Simulation summary

DFT (r2SCAN) predicts that an O atom (of a hydroxyl; neighbours Zn at 2.14 Å (which has 4 O), In at 2.22 Å (6 O), Zn at 2.23 Å (5 O); H at 0.965 Å; 0.97 Å from the defect) at interstitial H (charge -1; as a hydroxyl; nearest metals Ga at 2.6 Å, In at 2.7 Å, In at 2.7 Å, Zn at 2.8 Å and Zn at 2.8 Å) in a-In–Ga–Zn–O with cation ratio In:Ga:Zn = 3:1:2 (remark: such values missed their lab check; a learned potential made the glass; metals trap two of the electrons, and in HSE06 such forms are almost never as stable as charge +1; includes a lasting rearrangement of the glass) has a quadrupole coupling C_Q of ¹⁷O of -6.39 MHz and a field-gradient asymmetry η of 0.29.
DFT (r2SCAN) predicts that an O atom (neighbours Zn at 1.96 Å (which has 3 O), Zn at 2.00 Å (4 O), In at 2.16 Å (5 O), In at 2.20 Å (4 O); 2.58 Å from the defect) at an O vacancy (charge 0; the missing O was bonded to 2 In and 1 Zn; nearest metals In at 1.8 Å, Zn at 2.0 Å, In at 2.1 Å, In at 3.5 Å and Ga at 3.5 Å) in amorphous In-Ga-Zn oxide (In:Ga:Zn = 4:2:3) (remark: such values missed their lab check; a learned potential made the glass) has a quadrupole coupling C_Q of ¹⁷O of -2.24 MHz and a field-gradient asymmetry η of 0.71.
DFT (r2SCAN) gives an O atom (neighbours Ga at 1.90 Å (which has 3 O), Ga at 1.91 Å (5 O), In at 2.14 Å (6 O); 2.98 Å from the defect) at an O vacancy holding one H (charge -1; as H on metal; the missing O was bonded to 3 Ga; nearest metals Ga at 1.9 Å, Ga at 2.2 Å, Ga at 2.5 Å, Ga at 2.5 Å and Ga at 2.9 Å) in amorphous indium-gallium oxide (1:2 In:Ga) (remark: such values missed their lab check; a learned potential made the glass; metals trap two of the electrons, and in HSE06 such forms are almost never as stable as charge +1; includes a lasting rearrangement of the glass) a quadrupole coupling C_Q of ¹⁷O of 5.63 MHz and a field-gradient asymmetry η of 0.30.
DFT (r2SCAN) gives an O atom (bonded to 1 Ga and 2 Zn; 1.80 Å from the defect) at interstitial H (charge -1; as a hydroxyl; nearest metals Zn at 2.5 Å, Zn at 2.6 Å, Ga at 2.7 Å, In at 2.9 Å and Zn at 3.0 Å) in amorphous In-Ga-Zn oxide (In:Ga:Zn = 1:1:2) (remark: such values missed their lab check; a learned potential made the glass; metals trap two of the electrons, and in HSE06 such forms are almost never as stable as charge +1; includes a lasting rearrangement of the glass) a quadrupole coupling C_Q of ¹⁷O of -3.91 MHz and a field-gradient asymmetry η of 0.63.
LAK on r2SCAN geometries predicts that an O atom (bonded to 3 Ga; 3.53 Å from the defect) at interstitial H (charge -1; as a hydroxyl; nearest metals Ga at 2.5 Å, Ga at 2.5 Å, Ga at 2.7 Å, Ga at 2.9 Å and Ga at 3.1 Å) in a-Ga2O3 (remark: such values missed their lab check; a learned potential made the glass; metals trap two of the electrons) has a quadrupole coupling C_Q of ¹⁷O of 4.01 MHz.
LAK on r2SCAN geometries predicts that an O atom (bonded to 1 In, 1 Ga and 1 Zn; 3.28 Å from the defect) at an O vacancy holding two H (charge +2; as one H on metal and a hydroxyl; the missing O was bonded to 1 In, 1 Ga and 1 Zn; nearest metals Zn at 1.9 Å, Ga at 1.9 Å, In at 2.3 Å, Ga at 3.3 Å and In at 3.7 Å) in amorphous In-Ga-Zn oxide (In:Ga:Zn = 3:2:1) (remark: such values missed their lab check; a learned potential made the glass) has a quadrupole coupling C_Q of ¹⁷O of -3.22 MHz.
LAK on r2SCAN geometries gives an O atom (bonded to 1 In and 2 Ga at 1.85 to 2.11 Å) (the higher in coupling of 2 such) in a-In–Ga–Zn–O with cation ratio In:Ga:Zn = 1:4:1 (defect-free, melt-quenched sample 7) (remark: such values missed their lab check; a learned potential made the glass) a quadrupole coupling C_Q of ¹⁷O of 5.18 MHz.
HSE06 on r2SCAN geometries predicts that an O atom (bonded to 1 In, 1 Ga and 2 Zn; 2.78 Å from the defect) at interstitial H (charge -1; as H on metal; nearest metals In at 1.8 Å, In at 2.3 Å, Ga at 2.4 Å, Ga at 2.7 Å and Ga at 3.1 Å) in a-In–Ga–Zn–O with cation ratio In:Ga:Zn = 1:3:2 (remark: such values missed their lab check; a learned potential made the glass; usually not the lowest form at this charge; includes a lasting rearrangement of the glass; the sign means little, as η is near 1) has a quadrupole coupling C_Q of ¹⁷O of 3.66 MHz.
DFT (r2SCAN) gives an O atom (bonded to 2 In and 1 Zn; 2.69 Å from the defect) at an O vacancy (charge 0; the missing O was bonded to 3 In and 1 Zn; nearest metals In at 1.8 Å, In at 2.0 Å, Zn at 2.5 Å, In at 2.7 Å and In at 3.5 Å) in amorphous indium-zinc oxide (1:3 In:Zn) (remark: such values missed their lab check; a learned potential made the glass; it may ionize in a larger cell) a quadrupole coupling C_Q of ¹⁷O of -2.64 MHz and a field-gradient asymmetry η of 0.48.
LAK on r2SCAN geometries gives an O atom (neighbours Zn at 1.90 Å (which has 3 O), Zn at 1.95 Å (4 O), Zn at 1.98 Å (4 O), Zn at 2.09 Å (4 O); 2.61 Å from the defect) at an O vacancy (charge +2; the missing O was bonded to 2 In and 2 Zn; nearest metals Zn at 2.1 Å, In at 2.2 Å, In at 2.6 Å, Zn at 2.8 Å and Zn at 3.1 Å) in a-In–Ga–Zn–O with cation ratio In:Ga:Zn = 5:1:6 (remark: such values missed their lab check; a learned potential made the glass) a quadrupole coupling C_Q of ¹⁷O of -2.02 MHz and a field-gradient asymmetry η of 0.10.
HSE06 on r2SCAN geometries gives an O atom (bonded to 1 In and 2 Zn; 3.90 Å from the defect) at interstitial H (charge -1; as a hydroxyl; nearest metals Zn at 2.3 Å, Zn at 2.4 Å, In at 2.4 Å, Zn at 2.5 Å and Ga at 3.3 Å) in a-In–Ga–Zn–O with cation ratio In:Ga:Zn = 2:1:2 (remark: such values missed their lab check; a learned potential made the glass; it may ionize in a larger cell; metals trap two of the electrons, and in HSE06 such forms are almost never as stable as charge +1) a quadrupole coupling C_Q of ¹⁷O of 6.17 MHz.
DFT (r2SCAN) gives an O atom (bonded to 3 Zn; 3.44 Å from the defect) at interstitial H (charge -1; as a hydroxyl; nearest metals Zn at 2.4 Å, Ga at 2.6 Å, Zn at 2.6 Å, Ga at 2.6 Å and Zn at 3.0 Å) in amorphous gallium-zinc oxide (1:2 Ga:Zn) (remark: such values missed their lab check; a learned potential made the glass; metals trap two of the electrons, and in HSE06 such forms are almost never as stable as charge +1) a quadrupole coupling C_Q of ¹⁷O of 4.82 MHz and a field-gradient asymmetry η of 0.45.